compound  space group  case  method  result
Sc2GaN3  I4/mmm  -1% biaxial strain in the (001) plane  DFT (r2SCAN)  volume 10.8 Å3/atom
AlCu2BS4  I-4, #82  -  DD-r2SCANH  theoretical band gap 3.17 eV
BiSb3Se2Te4  Pm, #6  -  r2SCAN+D3(BJ)  ρ 6.555 g/cc; average nearest-neighbor distance 2.967 Å; lattice parameter along the a axis 7.319 Å; lattice constant b 4.221 Å; c 10.48 Å; lattice angle β of the conventional cell 103.4 deg
Cd2RbBO3BrCl  R3, #146  -  MACE-MPA-0 (machine-learned potential)  lowest optical phonon frequency at Γ (imaginary shown as negative) 13.02 cm-1
ZnBeSeTe  R3m, #160  uniaxially strained by +4.5% along [1-100], zero transverse strain  DFT (r2SCAN)  strain energy per atom 15.26 meV/atom; tension-positive uniaxial stress 4.647 GPa
CaCd2Al2Se6  P1  on the lattice of CaMg2Al2Se6  DFT (PBEsol)  theoretical minimum direct energy gap 1.707 eV
Cu2BeSiSe4  I-42m, #121  -  optPBE-vdW  volume 20.6 Å3/atom
Ag4NaCl5  I4/mmm, #139  [001] axis strained uniaxially by +1.5%  rev-vdW-DF2  theoretical minimum direct energy gap 2.332 eV
In5Ga2P5As2  R3m  +1.5% biaxial strain in the (0001) plane  DFT (r2SCAN)  lowest optical phonon frequency at Γ (imaginary shown as negative) 31.30 cm-1
W3HfTa  I4mm, #107  -  DFT (r2SCAN)  phonon-limited basal-plane resistivity at 300 K 9.980 μΩ cm; c-axis electron-phonon resistivity at 300 K 20.82 μΩ cm; λ_ep 0.485; electronic mean free path at T = 300 K 7.283 nm
Nb8Ni3Ru  C2/m  -  DFT (r2SCAN)  Ru–neighbour distance averaged over the 8 closest atoms 2.698 Å; Ni–neighbour distance averaged over the 8 closest atoms 2.703 Å
ZnSr2BaSi2O8  P-3m1, #164  -  TM  theoretical band gap 4.57 eV